4H-SiC in P63mc, hexagonal, complex of Ga on the Si site and Mg on the Si site (GaSi–MgSi), most stable geometry for each charge state / HSE06 (remark: the pair may not be bound; not checked against measurements) / relaxation volume (charge -2, Fermi level at the valence band top) 12.5 Å³ / relaxation volume (charge -2, Fermi level at the conduction band bottom) 11.8 Å³ / slope of the formation energy with tensile biaxial strain in the (001) plane (charge -2, Fermi level at the valence band top) -334 meV/% / slope of the formation energy with tensile strain under uniaxial stress along [100] (charge -2, Fermi level at the valence band top, minimum over orientations) -137 meV/% / slope of the formation energy with tensile strain under uniaxial stress along [100] (charge -2, Fermi level at the valence band top, maximum over orientations) -130 meV/%
zinc-blende AlAs in F-43m, vacancy of As, net spin 0 μB at charge +1 and 1 μB at charge 0 / DD-r2SCAN (remark: one charge is never the lowest (negative U); the carrier changes its orbital on the way; from an extrapolated curve; such barriers missed their lab check, and real ones can be far lower) / classical capture barrier from the configuration-coordinate curves (electron capture at charge +1) 0.06 eV
otherwise hydrogen-terminated Si(110) surface, band of the bend of GeH bonded to Ge and two Si (2 modes per cell) at the reacting site after the step SiH3CH3(g) → SiH2CH3* + H* (at two bonded surface atoms (bare Ge and bare Ge)), cell area 1.3 nm² / rev-vdW-DF2 (remark: the product may have lower forms) / harmonic wavenumber (intensity-weighted mean) 557 cm-1
a-InGaZnO (In:Ga:Zn = 2:3:1), Ga atom (bonded to 4 O; 3.89 Å from the defect) at an O vacancy (charge +2; the missing O was bonded to 2 In, 1 Ga and 1 Zn; nearest metals In at 2.3 Å, Zn at 2.3 Å, In at 2.9 Å, Ga at 2.9 Å and Ga at 3.4 Å) / r2SCAN (remark: such values missed their lab check; a learned potential made the glass) / quadrupole coupling C_Q of ⁷¹Ga -16.6 MHz / field-gradient asymmetry η 0.26
α-Al2O3 in R-3c, C on O's site next to interstitial H, net spin 0 μB at charge +3 and 1 μB at charge +2, in a metastable form at charge +2 / DD-r2SCAN + one-dimensional multiphonon theory with HSE06 coupling (remark: it has rearranged away from the named sites; one charge is never the lowest (negative U); the carrier changes its orbital on the way; one vibration describes it poorly; other routes probably dominate; the repulsion is overstated; such values missed their lab check badly, and real capture can be far faster) / direct multiphonon capture cross-section at 300 K (hole capture at charge +2) 2.4e-23 cm²
β-Si3N4(0001) with 6.0 NH2 and 6.0 NH per nm², Si atom (in C2H7NSi; bonded to H and N, and to N of the surface) of the adsorbed product of the step N-SiH(NMe2)2* + H → N-SiH(NMe2)* + HNMe2 (earlier: SiH(NMe2)3 binds at N-H and loses NMe2 as HNMe2), coverage 0.67 per nm² / HSE06 ΔSCF on r2SCAN+rVV10 geometries (remark: its lab check passed, but had no case like this; the product may have lower forms) / core-level Si 2p3/2 binding energy (from the vacuum level of the adsorbate-free surface, calibrated to one measured line) 104.78 eV / core-level Si 2p3/2 binding-energy shift (relative to the substrate's own line) 0.10 eV
amorphous InGaZnO4 with 6.9 OH per nm², band of the O-H stretch of weakly hydrogen-bonded OH bonded to In and Zn (one mode per cell) at the reacting site after the step O-H* + O-SiH2(NHtBu)* → (O)2SiH2* + tBuNH2 (earlier: SiH2(NHtBu)2 binds at O-H and loses NHtBu as tBuNH2), 1.2 nm² cell / PBEsol (remark: not checked against measurements; one small patch, and a learned potential made the glass; the product may have lower forms) / infrared intensity (per cell, field normal to the surface) 6.6 km/mol
Si0.5Ge0.5(100)-p(2×2) buckled dimers + 6.5 F/nm² (adsorbed on the bare surface), 1.23 nm² surface cell / r2SCAN+rVV10 (remark: a rebuilt layer, which a real surface needn't reach; one random arrangement of the alloy) / number of broken back bonds in the cell 12
InAlP2 (P-4m2) with Ge on 12.5% of the Al sites (1.4×10²¹ cm⁻³), ordered alloy, periodic array of neutral dopants, at the undoped r2SCAN lattice, no spin-orbit coupling / HSE06 on r2SCAN geometries (remark: not checked against measurements) / energy of the conduction valley at 0.21 of the way from Γ to Z relative to the band edge (undoped host) 0.136 eV / change on doping in the energy of the conduction valley at 0.21 of the way from Γ to Z relative to the band edge -0.027 eV / energy of the conduction valley at R relative to the band edge (undoped host) 0.327 eV / change on doping in the energy of the conduction valley at R relative to the band edge 0.014 eV
SiH3N(CH3)2 adsorbed on Ni/Si-terminated NiSi(111) precovered with 1.9 (Cp) per nm², 1.54 nm² cell / optB88-vdW//rev-vdW-DF2 (remark: the same calculation in rev-vdW-DF2 missed its lab check on clean surfaces; an adsorbed state may be short-lived) / adsorption energy (negative if bound) -0.90 eV
monoclinic ZrO2 in P21/c, monoclinic, complex of N on the O site and Ta on the Zr site (NO–TaZr), most stable geometry for each charge state / HSE06 (remark: not checked against measurements) / lowest principal value of the elastic dipole (positive if it expands the crystal) (charge 0) -5.8 eV / middle principal value of the elastic dipole (positive if it expands the crystal) (charge 0) -3.7 eV / highest principal value of the elastic dipole (positive if it expands the crystal) (charge 0) -2.7 eV
Al3Sc in Pm-3m, cubic, randomly distributed Ru_Al substitutional defects, 12.0 defects per 100 lattice sites, i.e. 16% of the Al sublattice / r2SCAN on PBEsol geometries / rough share of the projected density of states at the Fermi level (on Sc) 39 % / rough share of the projected density of states at the Fermi level (on Al) 17 % / rough share of the projected density of states at the Fermi level (on Ru) 44 %
gaseous CuCl(vtms), name: chloro(vinyltrimethylsilane)copper / G0W0@ωB97X-D3(BJ)//ωB97X-D3(BJ) (remark: not checked against measurements) / binding energy of occupied level 1 (counted from the highest, with levels of like energy grouped) 9.4 eV / binding energy of occupied level 2 (counted from the highest, with levels of like energy grouped) 9.5 eV / binding energy of occupied level 3 (counted from the highest, with levels of like energy grouped) 9.5 eV / binding energy of occupied level 4 (counted from the highest, with levels of like energy grouped) 10.5 eV / binding energy of occupied level 5 (counted from the highest, with levels of like energy grouped) 10.7 eV / binding energy of occupied level 6 (counted from the highest, with levels of like energy grouped) 10.8 eV
rutile SnO2 in P42/mnm, tetragonal, Li interstitial (Li_i), defect charge of +1 / HSE06 / distance from Li to O (the 4 nearest O) 1.85 Å / stretching force constant between Li and O (the 4 nearest O) 3.7 eV/Å² / distance from Li to Sn (the 4 nearest Sn) 2.63 Å / stretching force constant between Li and Sn (the 4 nearest Sn) 3.6 eV/Å²
freestanding Hf0.5Zr0.5O2 membrane with (001) faces and 6 cation layers, derived from the antipolar orthorhombic Pbca polymorph, indexed on a 10.0 × 5.2 × 5.1 Å cell, Hf and Zr in alternate planes, bare, doped with 2 N for O and 1 O vacancy per 53 Å² cell, dopants in the outermost cation layer / r2SCAN+rVV10 (remark: this method missed its lab check; includes a lasting rearrangement of the host; the doped film is only metastable with the dopants in the middle; includes a lasting rearrangement of the host with the dopants in the middle; includes a rearrangement of a face with the dopants in the middle) / segregation energy from the film's middle (negative if favorable) -0.514 eV per N
bilayer of H-MoSTe (S-Mo-Te from the bottom) on H-MoSTe (Te-Mo-S from the bottom) in AbA BcB stacking, stacking listed bottom to top, anions in uppercase / r2SCAN+rVV10 (remark: not checked against measurements) / electron transfer from the lower layer to the upper 2.65 ×10¹² cm⁻²